{"formula": "K2Cu3RuF12", "sg": "#166", "xc": "r2SCAN+U", "distance between the nearest copper and fluorine atoms [angstrom]": 1.90, "distance between the nearest ruthenium and fluorine atoms [angstrom]": 1.92, "distance between the nearest potassium and fluorine atoms [angstrom]": 2.83}
{"formula": "Ca4H6O", "sg": "#137", "xc": "DFT (r2SCAN)", "average volume of calcium atoms by Bader partitioning [Å^3]": 13.8, "average volume of oxygen atoms by Bader partitioning [Å^3]": 20.1, "average volume of hydrogen atoms by Bader partitioning [Å^3]": 13.7}
{"formula": "ordered PbZr0.5Ti0.5O3", "sg": "#8", "xc": "DFT (r2SCAN)", "atomic volume [Å^3/atom]": 13.8}
{"formula": "Dy2HfS5", "sg": "#62", "xc": "DFT (r2SCAN)", "remark": "4f levels left out", "pressure derivative of the band gap [meV/GPa]": -18.1, "theoretical dE_g/d ln V [eV]": 1.69, "theoretical V(∂Eg^dir/∂V) [eV]": 1.69, "bulk modulus [GPa]": 93.1}
{"formula": "C26H34Cl2N6O4", "sg": "P-1", "xc": "r2SCAN+SOC", "spin splitting of the valence band [meV]": 0.00, "VB spin-splitting coefficient α [eV Å]": 0.00, "spin-splitting energy ΔE (CB) [meV]": 0.00, "spin-splitting strength α in the conduction band [eV Å]": 0.00}
{"formula": "TiPtIn2", "sg": "Cmcm", "xc": "DFT (r2SCAN)", "d ln M/d ln V": 0.70, "bulk modulus [GPa]": 89.1}
{"formula": "V2B3", "sg": "Cmcm", "xc": "DFT (r2SCAN)", "reflectance at 450 nm [%]": 50, "reflectance at 550 nm [%]": 51, "reflectance at 633 nm [%]": 54, "reflectance at 650 nm [%]": 54}
{"formula": "BaAg8In4", "sg": "#139", "xc": "DFT (r2SCAN)", "real part of the dielectric constant at a wavelength of 633 nm": -16, "ε2 at 633 nm": 13}
{"formula": "ErTmO2S", "sg": "#156", "xc": "DFT (r2SCAN)", "atomic volume [Å^3/atom]": 15.7}
{"formula": "Sc2Co3Zn", "sg": "R-3m", "xc": "DFT (r2SCAN)", "CIE L*": 79, "a* value": 1, "b* value": 1, "chroma in the CIE L*a*b* colour space": 1}
{"formula": "MgIn12Sn3", "sg": "#123", "xc": "DFT (r2SCAN)", "number of 5s electrons per indium atom in filled states": 1.3, "occupied In 5s band centre relative to EF [eV]": -4.59, "number of 5p electrons per indium atom in filled states": 1.8, "occupied In 5p band centre relative to EF [eV]": -3.68, "number of 5s electrons per tin atom in filled states": 1.6, "occupied Sn 5s band centre relative to EF [eV]": -6.45}
{"formula": "MnCoAs", "sg": "P-62m", "xc": "DFT (r2SCAN)", "magnitude of e²qQ/h at the Co site [MHz]": 24.1, "position of the highest-frequency peak in the cobalt NQR spectrum [MHz]": 4.81}
{"formula": "Cu3CrTe3S", "sg": "#160", "xc": "DFT (r2SCAN)", "K0 [GPa]": 34}
{"formula": "HfRuSi", "sg": "P-62m", "xc": "DFT (r2SCAN)", "reflectance at 450 nm [%]": 50, "reflectance at 550 nm [%]": 51, "reflectance at 633 nm [%]": 50, "reflectance at 650 nm [%]": 49}
{"formula": "TiTaRh", "sg": "#12", "xc": "DFT (r2SCAN)", "mean Bader effective charge QB of Ti [e]": 1.20, "mean Bader effective charge QB of Ta [e]": 0.23, "mean Bader effective charge QB of Rh [e]": -1.43}
{"formula": "Ba3SrSn2", "sg": "Ibam", "xc": "DFT (r2SCAN)", "G-modulus [GPa]": 11.6, "E [GPa]": 29.2, "Poisson's ratio σ": 0.25, "mass density [g/cm^3]": 4.59, "bulk modulus [GPa]": 18.8, "elastic anisotropy (universal index)": 0.44}
{"formula": "Sr2Ag12Zn5", "sg": "#166", "xc": "DFT (r2SCAN)", "closest Zn–Zn contact distance [angstrom]": 2.64, "distance between the nearest silver and zinc atoms [angstrom]": 2.68, "distance between the nearest strontium and silver atoms [angstrom]": 3.35}
{"formula": "Sr2BiOsO6", "sg": "#12", "xc": "r2SCAN shifted to the HSE06 gap", "n(589 nm) at 13° from c": 2.72, "refractive index nb at 589 nm": 2.72, "n(589 nm) at 47° from the a axis": 2.89}
{"formula": "Mn4SnO8", "sg": "#12", "xc": "r2SCAN+U", "theoretical band gap [eV]": 1.63}
{"formula": "TlZnRuCl6", "sg": "P312", "xc": "r2SCAN+rVV10", "distance between the nearest ruthenium and chlorine atoms [angstrom]": 2.36, "distance between the nearest zinc and chlorine atoms [angstrom]": 2.45, "distance between the nearest thallium and chlorine atoms [angstrom]": 3.13}
{"formula": "KTlSeO4", "sg": "#63", "xc": "DFT (r2SCAN)", "formation enthalpy [eV per atom]": -1.22}
{"formula": "KAsSe2", "sg": "#9", "xc": "r2SCAN+rVV10", "density of states effective mass for electrons [m₀]": 1.2, "effective density of states for electrons at T = 300 K [per cm³]": 3.5e+19, "gap to the next-higher conduction band [eV]": 0.00, "effective mass (holes) [m₀]": 3.5, "valence band DOS mass [m₀]": 5.8, "NV (300 K) [per cm³]": 3.5e+20}
{"formula": "AuRhS2", "sg": "P2/c", "xc": "DFT (r2SCAN)", "me* (19° from [100]) [m₀]": 0.26, "effective mass of electrons at an angle of 19° to the normal of the ab plane [m₀]": 0.40, "electron effective mass along b [m₀]": 0.44}
{"formula": "SrAu2F8", "sg": "#82", "xc": "DFT (r2SCAN)", "distance between the nearest gold and fluorine atoms [angstrom]": 1.91, "distance between the nearest strontium and fluorine atoms [angstrom]": 2.47}
{"formula": "Sc4MgZnGa2", "sg": "R-3m", "xc": "DFT (r2SCAN)", "number of 4p electrons per gallium atom in filled states": 3.0, "occupied Ga 4p band centre relative to EF [eV]": -2.28}
{"formula": "BaLa3Se4", "sg": "#194", "xc": "r2SCAN+rVV10", "number of 5p electrons per barium atom in filled states": 6.0, "occupied Ba 5p band centre relative to EF [eV]": -14.48, "number of 5d electrons per lanthanum atom in filled states": 2.1, "number of 4f electrons per lanthanum atom in filled states": 0.2, "occupied La 4f band centre relative to EF [eV]": -2.38, "number of 4p electrons per selenium atom in filled states": 4.7}
{"formula": "YbNi4Au", "sg": "#216", "xc": "DFT (r2SCAN)", "absorption cross section per particle volume (C_abs/V) for a small sphere immersed in water, 400 to 700 nm [μm²/μm³]": 19, "absorption cross section per particle volume (C_abs/V) for a small sphere immersed in water, 700 to 1350 nm [μm²/μm³]": 3.8}
{"formula": "Sc6ZnP2S3", "sg": "#12", "xc": "DFT (r2SCAN)", "elastic stiffness C44 [GPa]": 80.1, "elastic stiffness C55 [GPa]": 42.5, "elastic stiffness C66 [GPa]": 40.0, "elastic stiffness C15 [GPa]": 17.8, "elastic stiffness C25 [GPa]": -11.1, "elastic stiffness C35 [GPa]": -13.0}
{"formula": "In3Te4", "sg": "#12", "xc": "r2SCAN+rVV10", "interband part of Im ε(ω) at a photon energy of 3 eV": 10, "interband part of Im ε(ω) at a photon energy of 5 eV": 9.5}
{"formula": "BaZr2Se4", "sg": "#63", "xc": "hybrid DFT (HSE06)", "theoretical band gap [eV]": 0.00}
{"formula": "Tl3OsBr7", "sg": "#1", "xc": "hybrid DFT (HSE06)", "theoretical band gap [eV]": 1.29}
{"formula": "Tl2MnUSe4", "sg": "#10", "xc": "r2SCAN+rVV10", "formation enthalpy [eV per atom]": -0.95}